compound & case & functional & remark & ionic polarization from formal charges [μC/cm²] \\
\hline
perovskite SrTiO$_{3}$:Ba,Hf (1 Ba_Sr + 1 Hf_Ti per 8 f.u.) & one quasi-random cell, stress-free, space group R3, pseudocubic axes a ≤ b ≤ c & PBEsol & not checked against measurements; the cell is polar, so this may be a frozen ferroelectric's response; omits the quantum motion that keeps real SrTiO3 non-polar; includes local shifts around the defects & 17.7 \\
rutile TiO$_{2}$ supercell (16 formula units) with 1 La substituting for Ti and 1 Cl for O & energetically most favorable arrangement found, stress-free monoclinic cell (Cm), referred to ideal rutile axes with a ≤ b & r2SCAN+rVV10 & not checked against measurements; the rutile cell can't hold a distortion that may lower it; functionals disagree on whether it's polar; the cell is polar, so this may be a frozen ferroelectric's response; its symmetry isn't settled; undoped rutile TiO2 comes out much too soft; includes local shifts around the defects & 26.2 \\